A neutral Cu interstitial in GeSi5C6 (P3m1) (48-atom cell, from the pure elements) was studied in GGA-PBEsol, where its formation energy equals 5.30 eV. A neutral In_i center in ordered In0.5Al0.5Sb (P3m1) (36-atom supercell, referenced to the pure elements) was studied in PET-MAD-S 1.6 (machine-learned potential), where its formation energy equals 1.00 eV.